Simulation summary

According to HSE, N on O's site in bixbyite In2O3 in Ia-3 (charge +2, spin 1/2, about C1 symmetry, nucleus: In with 5 O at 2.14 to 2.19 Å and 1 N at 2.29 Å, 2.29 Å from the atom with the most spin) (remark: the isotropic part lacks core polarization) has an isotropic hyperfine coupling constant a_iso for ¹¹⁵In of -105 MHz and an anisotropic ¹¹⁵In hyperfine interaction constant b (A∥ = a + 2b) of 2.50 MHz.